Ag2BaBiP (P4/nmm, No. 129), Au at the Ag position (4-fold site), 1 of 16 replaced by DFT-LDA => density of states within about 0.4 eV of the Fermi level 0.263 states/eV per atom
BiInNi2 (P-6m2, No. 187) by HISS => density of states within about 0.4 eV of the Fermi level 0.349 states/eV per atom
BaSrMgPd (R3m), neutral Pd-on-Sr antisite, 28-atom cell by r²SCAN => density of states within about 0.4 eV of the Fermi level 0.675 states/eV per atom
H-phase AlNTi2, Na at the Al position, 1 of 8 replaced by AM05 => density of states within about 0.4 eV of the Fermi level 0.538 states/eV per atom
V3Ni (Pm-3n), Cd substituting for Ni, 1 in 8 by DFT-LDA => density of states within about 0.4 eV of the Fermi level 1.370 states/eV per atom
AgGa3Ge4Sr2 (P-4m2, No. 115) by HSE03 => density of states within about 0.4 eV of the Fermi level 0.271 states/eV per atom
GaPd3Pt12 (P4/mmm, No. 123), neutral Pt vacancy (site 4 of 5), 32-atom supercell by r²SCAN => density of states within about 0.4 eV of the Fermi level 1.149 states/eV per atom
AlCo2Si2 (P-3m1, No. 164), Li at the Al position, 11.1% Li-doped by GGA-PBEsol => density of states within about 0.4 eV of the Fermi level 0.407 states/eV per atom
Ca3MgPd8 (P1, No. 1), neutral Ca vacancy (next to 3 Ca, 1 Mg and 12 Pd), 36-atom supercell by r²SCAN => density of states within about 0.4 eV of the Fermi level 0.484 states/eV per atom
SrCuTeO6 (P312) by PBEsol+U => density of states within about 0.4 eV of the Fermi level 0.311 states/eV per atom, spin polarisation near the Fermi level 87.00 %, largest spin moment on one atom 0.559 μB
Ni3Sn-type InTi3 by vdW-DF => density of states within about 0.4 eV of the Fermi level 1.274 states/eV per atom
Pt4Si3Sr2 (C2, No. 5), neutral interstitial He atom, 36-atom supercell by HISS => density of states within about 0.4 eV of the Fermi level 0.378 states/eV per atom
PdPt2Si4 (R-3m, No. 166) by GGA-PBEsol => density of states within about 0.4 eV of the Fermi level 0.319 states/eV per atom
PtSb2Zr6 (P31m, No. 157) by GGA-PBEsol => density of states within about 0.4 eV of the Fermi level 0.728 states/eV per atom
B3GaN2P2 (Cm, No. 8), neutral antisite Ga on the P sublattice (next to 3 B), 32-atom supercell by MS-B86bl => density of states within about 0.4 eV of the Fermi level 0.057 states/eV per atom
CrFe4Rh (F-43m, No. 216), neutral antisite Cr on the Fe sublattice, 24-atom supercell by BLYP (remark: doubtful) => density of states within about 0.4 eV of the Fermi level 1.022 states/eV per atom, spin polarisation near the Fermi level -2.80 %, net spin moment of the cell 20.89 μB, largest spin moment on one atom 2.899 μB
La8P3Se5 (R-3m, No. 166), neutral antisite Se on the P sublattice, 32-atom supercell by r²SCAN => density of states within about 0.4 eV of the Fermi level 0.453 states/eV per atom
Zr3PdZn2 (P4/mmm), neutral Zn vacancy, 24-atom cell by r²SCAN => density of states within about 0.4 eV of the Fermi level 0.798 states/eV per atom
ordered BaIn2.5Ga1.5 (P-4m2, No. 115), neutral Ga self-interstitial, 30-atom supercell by r²SCAN => density of states within about 0.4 eV of the Fermi level 0.294 states/eV per atom
ordered PtTe1.5Se0.5 (Pmc2_1, No. 26) by GGA-PBEsol => density of states within about 0.4 eV of the Fermi level 0.389 states/eV per atom, energy of mixing from PtTe2 and PtSe2 in the Pnma structure -4.995 meV/atom
Ag3SnSe4 (I-42m), Cu substituting for Ag (site 2 of 2), 1 in 12 by GGA-PBEsol => density of states within about 0.4 eV of the Fermi level 0.501 states/eV per atom
Y8CP3Se3 (R-3m) by OFR2 => density of states within about 0.4 eV of the Fermi level 0.482 states/eV per atom
famatinite Cu3SbS4 (I-42m), Nb substituting for Sb, 1 in 4 by BEEF-vdW (remark: doubtful: the average over energy may be far from the value at the Fermi level itself, and can even change the other way) => density of states within about 0.4 eV of the Fermi level 0.296 states/eV per atom
Al3CuNi2 (P2_1/m, No. 11) by DFT-LDA => density of states within about 0.4 eV of the Fermi level 0.290 states/eV per atom
WMn2 (Fd-3m), Ti substituting for Mn, 1 in 16 by GGA-PBEsol => density of states within about 0.4 eV of the Fermi level 1.324 states/eV per atom
Nb4C2SiGe (P-6m2) by OFR2 => density of states within about 0.4 eV of the Fermi level 0.390 states/eV per atom
ordered W0.5Mo0.5 (Amm2, No. 38), neutral antisite Mo on the W sublattice (site 3 of 3), 36-atom supercell by WC => density of states within about 0.4 eV of the Fermi level 0.602 states/eV per atom
Pd3PtSr2 (R-3m, No. 166) by OFR2 => density of states within about 0.4 eV of the Fermi level 0.463 states/eV per atom
C4Ta3Ti3V2 (P3m1, No. 156), Mo at the Ta position (site 2 of 3), 1 of 12 replaced by optPBE-vdW => density of states within about 0.4 eV of the Fermi level 0.727 states/eV per atom, spin polarisation near the Fermi level 14.02 %, net spin moment of the cell 12.26 μB, largest spin moment on one atom 1.408 μB
Ba2O6RuTi (P4/mmm, No. 123) by HSE => density of states within about 0.4 eV of the Fermi level 0.302 states/eV per atom
CrTa3W4 (P4/mmm, No. 123), Mo at the Cr position, 1 of 4 replaced by GGA-PBEsol => density of states within about 0.4 eV of the Fermi level 0.547 states/eV per atom
Hf2MnRh (P4/mmm), neutral Mn-on-Rh antisite, 32-atom cell by OFR2 => density of states within about 0.4 eV of the Fermi level 0.657 states/eV per atom